Computed values

At the LAK on r2SCAN geometries level, an O atom (bonded to 2 In and 2 Zn at 1.99 to 2.26 Å) in indium zinc oxide (amorphous, 1 In per 3 Zn) (defect-free, melt-quenched sample 3) (remark: such values missed their lab check; a learned potential made the glass) shows a NQCC C_Q for ¹⁷O of 2.77 MHz. According to LAK on r2SCAN geometries, an O atom (bonded to 3 Ga at 1.81 to 1.98 Å) (the lower in coupling of 2 such) in indium gallium oxide (amorphous, 1 In per 5 Ga) (defect-free, melt-quenched sample 2) (remark: such values missed their lab check; a learned potential made the glass; the sign means little, as η is near 1) has a NQCC C_Q for ¹⁷O of -3.59 MHz. According to r²SCAN, an O atom (bonded to 1 In, 2 Ga and 1 Zn; 2.90 Å from the defect) at interstitial H (charge +1; as a hydroxyl; nearest metals Ga at 2.4 Å, Zn at 2.6 Å, Ga at 2.6 Å, In at 2.7 Å and In at 2.7 Å) in InGaZnO4 quenched into the amorphous state at 270 K ps⁻¹ (remark: such values missed their lab check; a learned potential made the glass) has a NQCC C_Q for ¹⁷O of -3.01 MHz and a quadrupolar asymmetry parameter ηQ of 0.88. According to HSE06 on r2SCAN geometries, an O atom (bonded to 3 In and 1 Zn; 3.48 Å from the defect) at interstitial H (charge -1; as a hydroxyl; nearest metals Ga at 2.3 Å, In at 2.7 Å, In at 2.7 Å, Zn at 3.1 Å and In at 3.2 Å) in amorphous In-Ga-Zn-O (In:Ga:Zn = 3:1:2) (remark: such values missed their lab check; a learned potential made the glass; metals trap two of the electrons, and in HSE06 such forms are almost never as stable as charge +1; includes a lasting rearrangement of the glass; the sign means little, as η is near 1) has a NQCC C_Q for ¹⁷O of 2.10 MHz. According to LAK on r2SCAN geometries, an O atom (bonded to 3 Ga; 3.74 Å from the defect) at interstitial H (charge -1; as a hydroxyl; nearest metals Ga at 2.3 Å, Zn at 2.8 Å, Ga at 3.0 Å, Ga at 3.1 Å and Ga at 3.1 Å) in amorphous Ga-Zn oxide (Ga:Zn = 5:1) (remark: such values missed their lab check; a learned potential made the glass; metals trap two of the electrons, and in HSE06 such forms are almost never as stable as charge +1) has a NQCC C_Q for ¹⁷O of 6.54 MHz. At the HSE06 on r2SCAN geometries level, an O atom (bonded to 2 In and 2 Zn; 3.23 Å from the defect) at an O vacancy holding two H (charge 0; as two H on metals; the missing O was bonded to 2 In and 2 Zn; nearest metals Zn at 2.0 Å, In at 2.1 Å, In at 2.2 Å, Zn at 2.5 Å and Zn at 3.4 Å) in amorphous In-Ga-Zn-O (In:Ga:Zn = 2:1:1) (remark: such values missed their lab check; a learned potential made the glass) shows a NQCC C_Q for ¹⁷O of -4.09 MHz. According to LAK on r2SCAN geometries, an O atom (bonded to 3 In; 2.60 Å from the defect) at an O vacancy holding two H (charge 0; as two H on metals; the missing O was bonded to 3 In; nearest metals In at 2.0 Å, In at 2.2 Å, In at 2.3 Å, Ga at 3.0 Å and Zn at 3.1 Å) in amorphous In-Ga-Zn-O (In:Ga:Zn = 4:2:3) (remark: such values missed their lab check; a learned potential made the glass) has a NQCC C_Q for ¹⁷O of 4.93 MHz. According to LAK on r2SCAN geometries, an O atom (of a hydroxyl; neighbours In at 2.21 Å (which has 6 O), In at 2.25 Å (5 O); H at 0.977 Å; 0.98 Å from the defect) at interstitial H (charge +1; as a hydroxyl; nearest metals Ga at 2.4 Å, In at 2.6 Å, In at 2.7 Å, In at 2.9 Å and In at 3.0 Å) in amorphous In-Ga-Zn oxide (In:Ga:Zn = 1:2:1) (remark: such values missed their lab check; a learned potential made the glass; the sign means little, as η is near 1) has a NQCC C_Q for ¹⁷O of 6.02 MHz and a quadrupolar asymmetry parameter ηQ of 0.96. At the HSE06 on r2SCAN geometries level, an O atom (bonded to 2 Ga and 1 Zn; 2.92 Å from the defect) at an O vacancy (charge +2; the missing O was bonded to 2 In and 2 Zn; nearest metals Zn at 1.9 Å, In at 2.2 Å, In at 2.3 Å, Zn at 2.6 Å and Ga at 3.2 Å) in amorphous In-Ga-Zn-O (In:Ga:Zn = 5:1:6) (remark: such values missed their lab check; a learned potential made the glass) shows a NQCC C_Q for ¹⁷O of 5.99 MHz. At the HSE06 on r2SCAN geometries level, an O atom (bonded to 1 Ga and 3 Zn; to 1 Ga and 2 Zn without the defect; 3.67 Å from the defect) at an O vacancy (charge +2; the missing O was bonded to 4 Zn; nearest metals Zn at 2.4 Å, Zn at 2.5 Å, Zn at 2.5 Å, Zn at 2.7 Å and Zn at 3.6 Å) in gallium zinc oxide (amorphous, 1 Ga per 5 Zn) (remark: such values missed their lab check; a learned potential made the glass) shows a NQCC C_Q for ¹⁷O of -2.89 MHz. According to HSE06 on r2SCAN geometries, an O atom (bonded to 2 In and 2 Zn; 3.94 Å from the defect) at an O vacancy holding one H (charge -1; as H on metal; the missing O was bonded to 2 Ga and 1 Zn; nearest metals Ga at 1.6 Å, Zn at 2.0 Å, In at 3.0 Å, Zn at 3.2 Å and Zn at 3.4 Å) in amorphous In-Ga-Zn oxide (In:Ga:Zn = 1:1:2) (remark: such values missed their lab check; a learned potential made the glass; it may ionize in a larger cell; metals trap two of the electrons, and in HSE06 such forms are almost never as stable as charge +1; includes a lasting rearrangement of the glass) has a NQCC C_Q for ¹⁷O of 2.13 MHz. According to r²SCAN, an O atom (bonded to 3 Ga; 2.26 Å from the defect) at an O vacancy (charge +2; the missing O was bonded to 4 Ga; nearest metals Ga at 1.9 Å, Ga at 2.1 Å, Ga at 2.4 Å, Ga at 2.6 Å and Ga at 3.1 Å) in a-Ga2O3 (remark: such values missed their lab check; a learned potential made the glass) has a NQCC C_Q for ¹⁷O of 2.80 MHz and a quadrupolar asymmetry parameter ηQ of 0.24.